First-principles data

[TM] MgCd2HgTe4 [P3m1]: volume per atom = 34.2 Å3/atom
[r2SCAN+D3(BJ)] Pt2 S2 Se4 Ti1 [P3m1, no. 156]: volume per atom = 20.7 Å3/atom